First-principles data

[PBEsol+SOC] yttrium monosulphide, (001)-oriented slab, about 11 Å thick, with Lu for the outermost Y: calculated band gap = 0.0 eV
[SCAN] ZrHf₂S₄Se₂, neutral zirconium vacancy in a sheet, 36-atom cell (remark: doubtful: the moment doesn't fit the electron count, so bands are partly filled on this k-mesh): net spin moment of the cell = 1 μB, largest spin moment on one atom = 0.219 μB